First-principles data

Compound, Symmetry, System, Method, Total energy relative to the non-spin-polarised solution (per cell of 8 atoms) [eV]
Mo3Al, "Pm-3n, cubic", "suspended 0.56 nm diameter [100]-oriented nanowire, 8 atoms per repeat, as Al2Mo6, in a competing spin state with moments of up to 0.44 μB that sum to 1.02 μB", r2SCAN meta-GGA, 0.049